Simulation summary

We ran r2SCAN on Tl2AmP4O12 (I-4) and found that its electron density of states mass is 1.4 m_e, its effective density of conduction states at 300 K is 4e+19 per cm³, its distance to the next conduction band of its spin is 0.72 eV, its distance to the conduction bottom of the other spin is 0.08 eV, its hole density of states mass is 11 m_e and its effective density of valence states at 300 K is 9.4e+20 per cm³.